Computed values

decomposition of chemisorbed or physisorbed CHNH to surface-bound CNH and H on Al/Sc-terminated Al₃Sc(111); r²SCAN+rVV10//rev-vdW-DF2 (remark: not checked against measurements); ΔE_rxn (species adsorbed separately): 0.54 eV
amorphous InGaZnO₄ with a low mass density of 4.75 g cm⁻³, O atom (bonded to 3 In and 1 Zn; 3.34 Å from the defect) at an O vacancy (charge +2; the missing O was bonded to 1 In, 1 Ga and 1 Zn; nearest metals Zn at 2.3 Å, In at 3.3 Å, Ga at 3.3 Å and In at 3.6 Å); r²SCAN (remark: not checked against measurements; a learned potential made the glass; without the cell's charged background, about 0.2 eV higher per unit of positive charge; with the core hole its sign may differ); O 1s binding energy shift in the initial-state approximation, relative to the O mean in the pristine film: 0.06 eV; initial-state chemical shift of the O 1s XPS binding energy from the same atom's defect-free value: 0.07 eV